Calculated properties

At the PBE level, CN<sub>2</sub>Ta<sub>3</sub> (Amm2) shows a calculated band gap E<sub>g</sub> of 0.00 eV.